Simulation summary

crystal  system  functional  maximum site-projected spin moment [μB]
vacancy-ordered double perovskite Cs2PdI6  neutral V_Cs, calculated in a cell of 36 atoms  HSE03  0.041
ordered MoSe0.25S0.75Te  neutral V_Mo (next to 3 S and 3 Te) in a sheet, calculated in a cell of 36 atoms  r2SCAN  0.000